Sn3ZrO8 (space group #13) by hybrid DFT (HSE06) → computed energy gap 3.92 eV